Computed values

ωB97M-V/SMD//B3LYP-D4 gives H₃PO₄-mediated Si–Ge bond hydrolysis in Si(GeH₃)(OH)₂–GeH₃ (SiGe cluster model) in water (3 additional explicit water molecules, 1 M etchant, associative mechanism) (remark: this method missed its lab check; ωB97M-V's barriers for Ge and SiGe are far above those from measured etch rates) a Gibbs energy barrier at 25 °C (largest rise from the reactants or any minimum reached first) of 86.0 kJ/mol, a log10 of the Eyring rate per bond in s⁻¹ (25 °C, 1 mol/L of etchant) of -2.3 and a log10 of the second-order Eyring rate constant per bond in L mol⁻¹ s⁻¹ (25 °C, dilute limit) of -2.3.

rev-vdW-DF2//r2SCAN+rVV10 predicts that the reaction Mg(acnac)2* + 2 H* (on O) → Mg vacancy holding 2 H + Mg(acnac)2(g) (acnac = 4-iminopent-2-en-2-olate) at a top Mg atom (originally bonded to 5 O) on bare MgO(100) (1.41 nm² cell) (remark: not checked against measurements) has a desorption energy of the etch product of 2.34 eV.

r2SCAN on r2SCAN+rVV10 geometries gives one H2 molecule in amorphous SiOCN containing 11 atomic percent hydrogen (modeled as Si₄₀O₄₀N₁₈C₁₀H₁₄) (remark: not checked against measurements; the glass is a bond-switching model; in some cells the top is approximate, as no saddle converged, or one of the path's saddles is unconfirmed, so the barrier may be too low) a barrier to permeation (highest point of the easiest path through the glass, relative to the free gas, median over 5 cells) of 0.31 eV and a barrier to diffusion (highest point of the easiest path through the glass, relative to the lowest site, median over 5 cells) of 0.36 eV.

DD-RSH-CAM gives interstitial C in 3R-moly disulfide (remark: a lower state may be missing; a further charge may be stable; this method missed its lab check) an only stable charge of 0.00 e.

HSE gives wurtzite ZnO co-doped with Li (4.17% of cation sites) and B (4.17% of cation sites) (stress-free, Zn₄₄Li₂B₂O₄₈ SQS supercell, one configuration, monodomain) (remark: not checked against measurements) a piezoelectric constant e33 of 1.11 C/m², a piezoelectric constant e31 of -0.54 C/m², a piezoelectric constant e15 of -0.42 C/m² and a piezoelectric constant e31,f of a clamped film of -1.04 C/m².

HSE06 ΔSCF on r2SCAN+rVV10 geometries predicts that a C atom (bonded to 2 H, C and S) of intact adsorbed EtSH on bare, unpassivated (110) InP (0.68 nm⁻² coverage) (remark: its lab check passed, but had no case like this) has a core-level C 1s binding energy (from the vacuum level of the adsorbate-free surface, calibrated to one measured line) of 290.79 eV.

optB88-vdW//r2SCAN+rVV10 gives the reaction O-H* + Ti(NMe2)4 → O-Ti(NMe2)3* + HNMe2 (Ti(NMe2)4 = tetrakis(dimethylamido)titanium) at a full inhibitor layer of acetic acid (bound by AcOH + OH* → C2H3O2* + H2O; 3.4 per nm²) on amorphous SiO2 with 4.1 OH per nm² (1.45 nm² cell) (remark: not checked against measurements; from a constrained structure, not a true saddle; one patch of a glass that a learned potential made; the slab has a lower form) a transition-state energy (relative to the separated reactants) of -0.01 eV, an activation barrier (from the adsorbed state) of 0.97 eV and a shift of the transition-state energy by the inhibitor (inhibited less uninhibited surface, each at its best site) of 1.63 eV.

ωB97X-D3(BJ) predicts that gaseous ZrClI⁻ (doublet, anion of: chloroiodozirconium) (remark: a ground state's spin is unsure) has a Hirshfeld charge on the Zr atom of -0.25 e, a Hirshfeld charge on the Cl atom of -0.37 e, a Hirshfeld charge on the I atom of -0.38 e, a Hirshfeld spin population on the Zr atom of 0.99, a Hirshfeld spin population on the Cl atom of 0.01 and a Hirshfeld spin population on the I atom of 0.01.

ωB97X-D3(BJ) gives WCl₅ + SiF₂ → W(SiClF₂)Cl₄ (insertion, gas phase) a W-Cl distance (reacting bond in the first reactant) of 2.30 Å, a W-Cl Mayer bond order (reacting bond in the first reactant) of 1.10 and a Hirshfeld charge on the W in the first reactant of 0.51 e.

RPBE ΔSCF on r2SCAN+rVV10 geometries predicts that a C atom (in C5H5Ru; bonded to H, 2 C and Ru; one of 5 alike) of the adsorbed product of the step RuCp2 → Ru(C5H5)* + C5H5* on bare Rh(111) (coverage 1.01 per nm²) (remark: its lab check passed, but had no case like this; the product may have lower forms) has a core-level C 1s binding energy (from the Fermi level, calibrated to one measured line) of 284.51 eV.

detailed balance with unit sticking on r2SCAN+rVV10//rev-vdW-DF2 predicts that CH₃Cl on Al-terminated gamma-TiAl(110) (remark: the same calculation in rev-vdW-DF2 missed its lab check on binding energies; the slab's lower magnetic state isn't used) has a log10 of the desorption rate constant in s⁻¹ (200 °C) of 11.2, a log10 of the desorption rate constant in s⁻¹ (300 °C) of 11.7 and a log10 of the desorption rate constant in s⁻¹ (400 °C) of 12.0.

PBEsol + spin-orbit coupling + Landauer transport predicts that the MnP-type PtSi(010) / 7 atomic planes of N-terminated rock-salt TiN(111) / MnP-type PtSi(010) junction (listed from the bottom up, matched at 3:13:3 surface cells, strained by up to 2.8%, each crystal's close-packed rows turned from the last one's by 1° then 1°) (remark: the same calculation in r2SCAN missed its lab check on sharp joins of pure metals; an idealized interface; a lower structure may exist) has a specific resistance of 7.13 fΩ m², a mean electron reflection probability of 74.1 % and a Landauer conductance per area of 0.1039 ×10¹⁵ S/m².

HSE06-D3(BJ)//r2SCAN+rVV10 gives the reaction SiH2Cl2(g) → SiHCl2* + H* (dissociative adsorption) at the two atoms of one dimer (bare Si and bare Si) on clean Si₀.₇₅Ge₀.₂₅(001)-(2×1) surface of a layer commensurate with the silicon lattice (−1.0% in-plane strain) (2.36 nm² supercell) (remark: r2SCAN+rVV10 missed its lab check on barriers; one random arrangement of the alloy) an activation barrier (from the adsorbed state) of 0.36 eV, a transition-state energy (relative to the separated reactants) of -0.22 eV, a reverse barrier of 2.34 eV and an overall barrier (largest rise from any state to a later one) of 0.36 eV.

CCSD(T)//ωB97X-D3(BJ) predicts that the gas-phase dissociative ionization e⁻ + Si(NMe2)(OMe) → Si(NMe2)⁺ + OCH3 + 2 e⁻ (remark: not checked against measurements) has a thermochemical threshold energy at 0 K of 11.02 eV.

r²SCAN gives an O atom (bonded to 1 In, 1 Ga and 1 Zn; 2.32 Å from the defect) at an O vacancy holding two H (charge 0; as two H on metals; the missing O was bonded to 2 Ga and 1 Zn; nearest metals Zn at 1.8 Å, Ga at 2.0 Å, Ga at 2.2 Å, In at 3.6 Å and Zn at 3.7 Å) in amorphous InGaZnO4 (cooled at 270 K/ps) (remark: such values missed their lab check; a learned potential made the glass; includes a lasting rearrangement of the glass) a quadrupole coupling C_Q of ¹⁷O of -5.61 MHz and a field-gradient asymmetry η of 0.49.

r2SCAN (VASP) gives Bi substituting for Au at the (111) coherent twin boundary in gold (space group Fm-3m, cubic) a Bader charge of Bi (on the site nearest the fault plane) of 0.8 e, a shortest Bi-Au distance (on the site nearest the fault plane) of 2.993 Å, a displacement of Bi off its site (on the site nearest the fault plane) of 0.00 Å, a Bader charge of Bi (far from the fault) of 0.8 e, a shortest Bi-Au distance (far from the fault) of 2.986 Å and a displacement of Bi off its site (far from the fault) of 0.00 Å.

rev-vdW-DF2 gives the reaction Ni(cyclo[C(CHCH3)CHCHCHCH])(EtCp)* → Ni(EtCp)* + cyclo[C(CHCH3)CHCHCHCH]* on Si-terminated NiSi2(111) (remark: this method puts whole depositions too far uphill) a reaction energy (each species adsorbed separately) of -1.91 eV.

r2SCAN ΔSCF gives the mean line of the regular O atoms 3 to 5.5 Å from the metal in the orthorhombic Hf0.5Zr0.5O2 in a stack of orthorhombic Hf0.5Zr0.5O2 between TiN(111) electrodes with 5.6 more O per nm² (remark: one small model of the interface; the oxide has a head-to-head domain wall; the oxide's binding energies are probably too high) a core-level O 1s binding energy (from the Fermi level, calibrated to one measured line) of 531.78 eV.

HSE06 on r2SCAN geometries predicts that an O atom (bonded to 1 In, 1 Ga and 2 Zn at 1.93 to 2.22 Å) in In-Ga-Zn oxide (amorphous, 2:1:2 metal atomic ratio) (quenched structure 2, no defects) (remark: such values missed their lab check; a learned potential made the glass) has a quadrupole coupling C_Q of ¹⁷O of 3.64 MHz.

RPBE at r2SCAN's lattice predicts that a C-on-Si antisite complexed with a substitutional P impurity at the Si site in 4H-carborundum (4H polytype, +1 charge state, C1 symmetry) has a mean distance from C to 4 C neighbours (for the defect's C) of 1.672 Å and a mean distance from P to 4 C neighbours (for the defect's P) of 1.840 Å.

optB88-vdW//rev-vdW-DF2 gives the reaction Ru(chd)* + O* → Ru* + cyclo[CH(O)CH2CH2CHCHCH]* on Ru(10-11) (chd: 1,3-cyclohexadiene) (remark: the same calculation in rev-vdW-DF2 missed its lab check; the saddle is only one stage's, and another may be higher; DFT didn't follow the whole path) an activation barrier from the separately adsorbed reactants of 1.95 eV.

r²SCAN predicts that ZrB2 (space group P6/mmm) has a mean Bader charge of Zr of 1.62 e and a mean Bader charge of B of -0.81 e.

HSE gives molecular O₂ at an interstitial site in a-In-Ga-O (In:Ga atomic ratio 1:5) (site beside a cavity, triplet O₂ when q = 0, no metal–O bond at either end, n-type limit with E_F at the CBM, vs. O₂ gas) (remark: a learned potential made the glass; not checked against measurements, and a related check on crystals missed; without dispersion; one site in one model; includes a lasting rearrangement of the glass) a formation energy (charge -2) of -0.86 eV.

r2SCAN+rVV10 gives an inhibitor layer of trimethoxy(phenyl)silane (bound by SiPh(OMe)3 + H* → SiC8H11O2* + CH4O) on amorphous HfO₂ film surface with an areal OH density of 6.7/nm² (surface cell area 1.19 nm²) (remark: this method missed its lab check on layers' densities and losses; one patch of a glass that a learned potential made; sensitive to the site) a saturation coverage (until sites run out or further molecules gain over 1.1 eV less than the first) of 2.5 molecules per nm².

transition-state theory on r2SCAN+rVV10 predicts that the reaction Si-O + H2 → Si-H + H-O of one molecule with one Si-O bond in SiO₂ (amorphous, Si:OH = 6:1, model formula Si₃₆O₇₅H₆) (attack at the Si of one SiO4 unit, 1.63 Å bond picked for low final-state energy, leaving O shared by 2 Si with a bridging angle of 125°) (remark: not checked against measurements; the glass is a bond-switching model; no tunnelling or back reaction) has a log10 of the prefactor in s⁻¹ (including the zero-point term, 900 °C) of 12.0.

transition-state theory with Eckart tunneling on ωB97M-V//ωB97X-D3(BJ) gives the gas-phase ligand substitution of the iridium acetylacetonate complex Ir(acac)(CO)₂ with SiCl₄ yielding IrCl(CO)₂ and SiCl₃OC(CH₃)(CHC(CH₃)(O)) (acac: acetylacetonate) (remark: not checked against measurements) a log10 of the reaction probability per collision (100 °C, high-pressure limit) of -18.2, a log10 of the reaction probability per collision (200 °C, high-pressure limit) of -15.6, a log10 of the reaction probability per collision (300 °C, high-pressure limit) of -14.0 and a log10 of the reaction probability per collision (400 °C, high-pressure limit) of -12.8.

scalar-relativistic LDA gives an isolated pair of neutral Rb and W atoms (lowest electronic state found, relative to the separate atoms) (remark: not checked against measurements) an interaction energy (0.35 Å apart) of 9276.1 eV, an interaction energy (0.4 Å apart) of 6356.5 eV, an interaction energy (0.45 Å apart) of 4483.4 eV, an interaction energy (0.5 Å apart) of 3197.4 eV, an interaction energy (0.6 Å apart) of 1672.8 eV and an interaction energy (0.7 Å apart) of 945.5 eV.

r2SCAN+rVV10 predicts that H2 adsorbed on a full inhibitor layer of 1,2,4-triazole (bound by triazole + NH2* → C2H2N3* + NH3; 3.4 per nm²) on amorphous Si3N4 with 4.3 NH2 and 4.3 NH per nm² (1.16 nm² cell) (remark: one patch of a glass that a learned potential made; the slab has a lower form) has a shortest distance from the molecule's H to the surface's Si of 3.00 Å and a net Bader charge of the adsorbed molecule of 0.00 e.

HSE06 (relaxed in HSE06) + transition-state theory with r2SCAN prefactors gives hydrogen interstitial defect in a-Ga-Zn-O, Ga/Zn = 1/2 (model 2 (156 atoms/cell)) (remark: a learned potential made the glass; the activation energy is too high, to judge by measurements) a log10 of the defect's diffusivity in cm²/s (charge +1, at 100 °C) of -22.1, a log10 of the defect's diffusivity in cm²/s (charge +1, at 200 °C) of -17.8, a log10 of the defect's diffusivity in cm²/s (charge +1, at 300 °C) of -15.1 and a log10 of the defect's diffusivity in cm²/s (charge +1, at 400 °C) of -13.2.

HSE predicts that a Si dangling bond (backed by three O) with added O near the interface of SiO2 on Si(001) (3.1 Å into the a-SiO₂ from interface 1) (remark: one site in one model; the site was built around H, so may be tight; a lower structure may be missing; the defect moves or rebonds away from this site; not checked against measurements) has a passivation reaction energy (negative if exothermic) exchanging atoms with O2 molecules (Fermi level at mid-gap of Si) of -3.82 eV and a passivation reaction energy (negative if exothermic) from H2O, releasing H2 (Fermi level at mid-gap of Si) of -1.20 eV.

rev-vdW-DF2 predicts that HCOO(ads) on Mo(110) precovered with cyclopentadienyl (Cp) groups at 2.3 per nm² (supercell area of 1.75 nm²) (remark: this method missed its lab check on clean surfaces; the clean surface's cell may differ in width) has a change in adsorption energy from the clean surface (positive if weaker) of -0.10 eV.

harmonic transition-state theory on r2SCAN+rVV10//rev-vdW-DF2 predicts that the reaction CH3NCH* → CH3N* + CH* on Mo/Si-terminated tetragonal MoSi2(110) (remark: the same calculation in rev-vdW-DF2 missed its lab check on barriers) has a log10 of the forward rate constant in s⁻¹ (200 °C) of 0.5, a log10 of the forward rate constant in s⁻¹ (300 °C) of 2.8, a log10 of the forward rate constant in s⁻¹ (400 °C) of 4.4 and a log10 of the backward rate constant in s⁻¹ (300 °C, per site at unit coverages) of -9.0.